First-principles data

Zr2N2ClBr, two-dimensional structure | DFT-PBE (remark: doubtful) | electron affinity χ 4.9 eV
BiTeCl, two-dimensional structure, +1.6% uniaxial strain along a shortest lattice vector, other dimensions held | DFT-PBE (remark: doubtful) | electron affinity χ 4.1 eV
GeTe, two-dimensional structure | HSE06@PBE | electron affinity χ 3.2 eV
HfSnS4, two-dimensional structure | optB88-vdW | electron affinity χ 6.6 eV
Hf2N2ClBr, two-dimensional structure | RPBE (remark: doubtful) | electron affinity χ 4.4 eV
PtSe2, sheet, +1% uniaxial strain in its plane, at right angles to a shortest lattice vector | PBEsol+SOC | electron affinity χ 4.4 eV
Sb2Te3, sheet | PW91 | electron affinity χ 4.4 eV
PTeAsSe2, two-dimensional structure, +6% uniaxial strain in its plane, at right angles to a shortest lattice vector | LAK (remark: doubtful) | electron affinity χ 4.5 eV